* Langmuir–Hinshelwood reaction between MoNBr$_{2}$* and H* giving MoNBr* and HBr* on Mo/N-terminated beta-Mo$_{2}$N(001): rev-vdW-DF2 (remark: this method missed its lab check; no saddle, and the path may rise further) energy barrier of the proposed pathway from the isolated adsorbed reactants 2.44 eV
* elementary step AlH$_{3}$Cl(ads) + Cu(ads) → AlH$_{2}$Cl(ads) + CuH(ads) on η2-CuAl(001) (Al/Cu termination, axes b < c < a): optB88-vdW//rev-vdW-DF2 (remark: the same calculation in rev-vdW-DF2 missed its lab check; no saddle was found on the path) energy barrier of the proposed pathway from the isolated adsorbed reactants 0.54 eV